Computed values

## ZnCuZr in P-62m
r²SCAN results
mean Bader charge (Zr): 1.55 e
mean Bader charge (Cu): -1.12 e
mean Bader charge (Zn): -0.42 e

## Ga2NiTi3C in Fd-3m
r²SCAN results
mean Bader charge (Ti): 1.43 e
mean Bader charge (Ni): -0.97 e
mean Bader charge (Ga): -0.58 e
mean Bader charge (C): -2.17 e

## CoFeY in Imma
r²SCAN results
mean Bader charge (Y): 1.43 e
mean Bader charge (Fe): -0.54 e
mean Bader charge (Co): -0.89 e

## In2AgSr2 in C2/m
r²SCAN results
mean Bader charge (Sr): 1.33 e
mean Bader charge (Ag): -0.87 e
mean Bader charge (In): -0.89 e

## V2Sc in I4/mmm
r²SCAN results
mean Bader charge (Sc): 1.26 e
mean Bader charge (V): -0.63 e

## Rh3TiMg2 in Cmmm
r²SCAN results
mean Bader charge (Mg): 1.58 e
mean Bader charge (Ti): 1.52 e
mean Bader charge (Rh): -1.56 e

## C18H14N2O in C2/c
r²SCAN+rVV10 results
mean Bader charge (C): 0.15 e
mean Bader charge (H): 0.07 e
mean Bader charge (O): -1.14 e
mean Bader charge (N): -1.27 e

## Ga2InYI6 in R3
r²SCAN+rVV10 results
mean Bader charge (Y): 1.96 e
mean Bader charge (In): 0.67 e
mean Bader charge (Ga): 0.56 e
mean Bader charge (I): -0.63 e

## K2Li3FeO4 in P21/c
r²SCAN+U results
mean Bader charge (K): 0.80 e
mean Bader charge (Li): 0.88 e
mean Bader charge (Fe): 1.67 e
mean Bader charge (O): -1.48 e

## MgTa2O6 in Pbcn
r²SCAN results
mean Bader charge (Mg): 1.78 e
mean Bader charge (Ta): 3.00 e
mean Bader charge (O): -1.30 e

## Au2PtSc in I4/mmm
r²SCAN results
mean Bader charge (Sc): 1.72 e
mean Bader charge (Pt): -0.78 e
mean Bader charge (Au): -0.47 e

## Fe3Mn in Pm-3n
r²SCAN results
mean Bader charge (Mn): 0.19 e
mean Bader charge (Fe): -0.06 e

## Tl5Na3I8 in R-3m
r²SCAN+rVV10 results
mean Bader charge (Na): 0.87 e
mean Bader charge (Tl): 0.58 e
mean Bader charge (I): -0.69 e

## Na2Ba3(CN2)4 in P21/c
r²SCAN results
mean Bader charge (Na): 0.88 e
mean Bader charge (Ba): 1.58 e
mean Bader charge (C): 1.61 e
mean Bader charge (N): -1.62 e

## SrAg2Sn2 in C2/m
r²SCAN results
mean Bader charge (Sr): 1.42 e
mean Bader charge (Ag): -0.40 e
mean Bader charge (Sn): -0.31 e

## YMg2Sn3 in Cmmm
r²SCAN results
mean Bader charge (Y): 1.46 e
mean Bader charge (Mg): 1.43 e
mean Bader charge (Sn): -1.44 e

## Sn3SbAs4 in Cmmm
r²SCAN results
mean Bader charge (Sn): 0.73 e
mean Bader charge (Sb): 0.53 e
mean Bader charge (As): -0.68 e

## AlRu5Y2Si2 in P4/mbm
r²SCAN results
mean Bader charge (Y): 1.66 e
mean Bader charge (Ru): -1.17 e
mean Bader charge (Al): 1.49 e
mean Bader charge (Si): 0.52 e

## Na3POS3 in Cmc21
r²SCAN results
mean Bader charge (Na): 0.87 e
mean Bader charge (P): 2.31 e
mean Bader charge (O): -1.58 e
mean Bader charge (S): -1.12 e

## NiMgSc3 in P2_1/m
r²SCAN results
mean Bader charge (Sc): 0.98 e
mean Bader charge (Mg): -0.91 e
mean Bader charge (Ni): -2.02 e

## Hf2V3Ga in R-3m
r²SCAN results
mean Bader charge (Hf): 0.98 e
mean Bader charge (V): -0.19 e
mean Bader charge (Ga): -1.38 e

## GdCo3 in R-3m
r²SCAN results
mean Bader charge (Gd): 1.33 e
mean Bader charge (Co): -0.44 e

## USrTlCl6 in P-31c
r²SCAN+U results
mean Bader charge (Tl): 0.80 e
mean Bader charge (Sr): 1.64 e
mean Bader charge (U): 2.14 e
mean Bader charge (Cl): -0.76 e

## ZrSmF7 in P2_1
r²SCAN results
mean Bader charge (Sm): 2.45 e
mean Bader charge (Zr): 2.91 e
mean Bader charge (F): -0.77 e

## Zn6Ca5Sr in Cmmm
r²SCAN results
mean Bader charge (Sr): 1.22 e
mean Bader charge (Ca): 1.29 e
mean Bader charge (Zn): -1.28 e

## NiAu2Sb6 in P-31m
r²SCAN+rVV10 results
mean Bader charge (Ni): -0.19 e
mean Bader charge (Au): -0.65 e
mean Bader charge (Sb): 0.25 e

## Cu9Zr in C2/m
r²SCAN results
mean Bader charge (Zr): 1.54 e
mean Bader charge (Cu): -0.17 e

## Rh4ZrSr2Sb3 in P-4m2
r²SCAN results
mean Bader charge (Sr): 1.38 e
mean Bader charge (Zr): 1.45 e
mean Bader charge (Rh): -0.93 e
mean Bader charge (Sb): -0.16 e

## MoTa2Ti3B4 in Amm2
r²SCAN results
mean Bader charge (Ti): 1.18 e
mean Bader charge (Ta): 0.83 e
mean Bader charge (Mo): 0.31 e
mean Bader charge (B): -1.38 e

## MgGe2Se3 in Immm
r²SCAN results
mean Bader charge (Mg): 1.67 e
mean Bader charge (Ge): 0.75 e
mean Bader charge (Se): -1.06 e

## InSe3 in P1
r²SCAN+rVV10 results
mean Bader charge (In): 1.12 e
mean Bader charge (Se): -0.37 e

## Sr5As3O14 in P6_3/m
r²SCAN results
mean Bader charge (Sr): 1.68 e
mean Bader charge (As): 2.78 e
mean Bader charge (O): -1.20 e